First-principles data

amorphous SiO<sub>2</sub> surface carrying 4.1 × 10¹⁴ OH/cm², band of the O-H stretch of weakly hydrogen-bonded OH bonded to Hf and Si (one mode per cell) at the reacting site before the step O-H* + (O)2HfCl2* → (O)3HfCl* + HCl (earlier: HfCl4 binds at O-H and loses Cl as HCl, then the grafted group loses Cl as HCl to another O-H), slab model with a cell area of 1.5 nm²; r2SCAN+rVV10 (remark: not checked against measurements; one small patch, and a learned potential made the glass); infrared intensity I<sub>⊥</sub> (per cell, field perpendicular to the surface plane) 55 km/mol